Simulation summary

## ErWSi3 (P63/mmc)
DFT (r2SCAN) results
remark: 4f moments left out
net magnetization: 0.00 Bohr magnetons per atom

## GdCuO2 (R-3m)
DFT (PBE) results
net magnetization: 0.00 Bohr magnetons per atom

## NaNb3O8 (Pccm)
DFT (r2SCAN) results
net magnetization: 0.00 Bohr magnetons per atom

## Rb2BaMo2O8 (R-3m)
r²SCAN+rVV10 results
net magnetization: 0.00 Bohr magnetons per atom